First-principles data

DFT-r2SCAN run on Zr6CdIn (F4132), 2 + 2 superlattice (remark: doubtful: the average over energy may be far from the value at the Fermi level itself, and can even change the other way) finished: density of states within about 0.4 eV of the Fermi level = 0.911 states/eV per atom
DFT-PBEsol run on triiron aluminide (Pm-3n, #223) finished: density of states within about 0.4 eV of the Fermi level = 0.755 states/eV per atom, spin polarisation near the Fermi level = -1.55 %, largest spin moment on one atom = 2.128 μB, magnetocrystalline anisotropy (positive for an easy axis) = 0.000 meV/atom, magnetocrystalline anisotropy per volume (positive for an easy axis) = 0.000 MJ/m³, orbital moment of the most magnetic element = 0.050 μB [measured: Fe3Al (D03, Fm-3m): magnetic anisotropy constant -0.019 MJ/m³ (80 K, ordered); Fe3Al (bcc, CsCl superlattice): ordered moment 2.14 μB (for Fe, Fe II site)]
v2-sregTM run on CoCu2Al2 (Imm2, #44) finished: density of states within about 0.4 eV of the Fermi level = 0.467 states/eV per atom
OFR2 run on TaRhCuPt3 (R3m, #160) finished: density of states within about 0.4 eV of the Fermi level = 0.774 states/eV per atom
DFT-HSE06 run on Hf2OsIn3 (P6_3/mmc, #194) finished: density of states within about 0.4 eV of the Fermi level = 0.508 states/eV per atom
WC run on BaLiAgGa (P2_1/m, #11), 2:2 superlattice finished: density of states within about 0.4 eV of the Fermi level = 0.592 states/eV per atom
DFT-PBEsol run on CdTi2Si (R-3m, #166) finished: density of states within about 0.4 eV of the Fermi level = 0.750 states/eV per atom
r²SCAN-L run on vanadium antimonide (P6/mmm, #191) finished: density of states within about 0.4 eV of the Fermi level = 0.833 states/eV per atom